Computed values

crystal; symmetry; system; functional; remark; result
bare Ru(0001); -; inhibitor layer of butyl(dimethylamino)dimethylsilane (bound by SiMe2(nBu)(NMe2) → SiC8H20N* + ½ H2), 1.57 nm² cell, 0.6 molecules per nm²; r²SCAN+rVV10; -; "mean length of the C-Ru bonds to the surface 2.31 Å; mean length of the N-Ru bonds to the surface 2.30 Å; mean Bader charge of a molecule's largest adsorbed fragment -0.32 e; change in the cell's dipole moment from the uninhibited surface (positive if its positive end points outward) 0.95 e Å"
bare α-Al2O3(0001); -; "surface Al atom (bonded to 3 O, and to C of the adsorbate; 0.2 Å above the adsorbate-free surface's top heavy atom) beside intact adsorbed GaEt3, coverage 0.73 per nm²"; PBEsol ΔSCF on r²SCAN+rVV10 geometries; "its lab check passed, but had no case like this; its calibration, in a metal, may not carry over; at best metastable, as a reacted form is lower"; core-level Al 2p3/2 binding energy (from the vacuum level of the adsorbate-free surface, calibrated to one measured line) 78.85 eV
MoHOCl2 on the (110) surface of molybdenum; -; -; rev-vdW-DF2; "this method missed its lab check; a pose with a barely broken bond is lower; some starts fell apart, so it may be short-lived"; formation energy (against Mo(s), HCl(g), H2O(g) and H2(g)) -4.58 eV
thermal Ir ALD (Ir(C2H4)2(acac) + O2) on Ir(111); -; doses: 10 Pa for 2 s then 100 Pa for 10 s, with 5 s purges, acac: acetylacetonate; a mean-field microkinetic model on rev-vdW-DF2 (worse than guessing on published processes); "this model missed its lab check; the model has no sink for the precursor's carbon, so any that stays limits growth; self-limited growth"; "net Ir growth per cycle (200 °C) 2.0 atoms/nm²; net Ir growth per cycle (300 °C) 2.4 atoms/nm²"
α-cristobalite SiO2(101) with 4.9 Si-CH3 per nm²; -; "O atom (in O3; bonded to O, and to Si of the surface) of reacted O3 (turned into CH3O3 (with CH3 from the slab, on Si)), coverage 0.61 per nm²"; r²SCAN ΔSCF on r²SCAN+rVV10 geometries; "not checked against measurements; other products may be lower; less sure, as electrons probably drifted into a level that the hole pulls down"; "core-level O 1s binding-energy shift (relative to O bonded to O in gaseous O3) -3.87 eV; final-state (screening) part of the O 1s shift (relative to O bonded to O in gaseous O3) -1.88 eV"
trigonal Ta2N (tantalum heminitride); P-31m; Si_N, the lowest of the inequivalent sites, rich limits set by the pure elements or spontaneous vacancies, ignoring other compounds; PBEsol on r²SCAN geometries; not checked against measurements; "solution energy (Ta-rich, Si from bulk Si) 2.12 eV; solution energy (N-rich, Si from bulk Si) 5.29 eV"
amorphous indium zinc oxide with an atomic In:Zn ratio of 1:1; -; "O atom (neighbours Zn at 1.93 Å (which has 4 O), In at 2.08 Å (5 O), Zn at 2.12 Å (4 O), In at 2.24 Å (6 O); 2.93 Å from the defect) at an O vacancy (charge +2; the missing O was bonded to 1 In and 3 Zn; nearest metals Zn at 2.3 Å, Zn at 2.3 Å, Zn at 2.5 Å, In at 2.5 Å and Zn at 3.0 Å), 1 eV broadening, energy scale calibrated to ZnO's measured peak"; LAK with a full core hole on r²SCAN geometries; "such values missed their lab check; a learned potential made the glass"; "onset of the O K-edge absorption (where the cross-section reaches 0.25 Mb) 531.26 eV; centroid of the O K-edge absorption (over 528 to 548 eV) 538.56 eV; peak energy of the O K-edge absorption (1st of 3 peaks) 534.3 eV; peak energy of the O K-edge absorption (2nd of 3 peaks) 537.6 eV; peak energy of the O K-edge absorption (3rd of 3 peaks) 541.5 eV"
hydrolytic cleavage of the silicon–carbon bond in Si(OH)3-CH2SiH3 (a molecular model for SiC or SiCO) by liquid water; -; 1 further explicit water, in pure water, direct path with no adduct; LC-ωPBE-D3(BJ)/SMD//B3LYP-D4; this method missed its lab check; "Gibbs energy barrier at 25 °C (largest rise from the reactants or any minimum reached first) 201.5 kJ/mol; log10 of the Eyring rate per bond in s⁻¹ (25 °C, in pure water) -22.5"
[Zn(NO2)(H2O)4]+ in water; -; "octahedral, singlet, ligand bound by 2 O; ligand, in any protonation state: nitrite"; ωB97M-V/SMD//B3LYP-D4 with 12 explicit outer waters; -; total intrinsic atomic orbital charge on the outer waters 0.48 e
gas-phase reaction Pt(C2H4)(CO)3 → Pt(C2H4)(CO)2 + CO; -; -; r²SCAN-D4//PBE0-D3(BJ); not checked against measurements; bond dissociation enthalpy at 298 K 31.5 kJ/mol
monoclinic hafnium(IV) oxide; -; H_i-C_O complex, charge +1, at a 3-fold site of O, C1 symmetry, local vibrational mode: the 3rd highest of 3, an asymmetric O-C-Hf stretch; RPBE at r²SCAN's lattice; "its lab check passed, but had no case like this; may lie within the host's longitudinal optical band"; harmonic wavenumber 835 cm-1
tetragonal Ca5Ag3; I4/mcm; r2SCAN structure; DFT-PBEsol; -; "product ρλ of resistivity and mean free path (constant mean free path, along a) 20.2 ×10⁻¹⁶ Ω m²; product ρλ of resistivity and mean free path (constant mean free path, along c) 24.1 ×10⁻¹⁶ Ω m²; product ρλ of resistivity and mean free path (constant mean free path, from the conductivity's mean over directions) 21.3 ×10⁻¹⁶ Ω m²"